Calculations on a Ge vacancy near the SiO2/Si0.75Ge0.25(110) interface (Si0.75Ge0.25 strained to Si) (2.8 Å into the Si0.75Ge0.25 from interface 1, at a site bonded to 4 Si) with HISS (remark: one site in one model; one charge is only metastable; a nearby site is lower; a lower state of another sort isn't counted; the same calculation in HSE06 missed its lab check) yield a Fermi level position above the Si0.75Ge0.25 VBM where the stable charge state changes between -1 and -2 of 1.22 eV.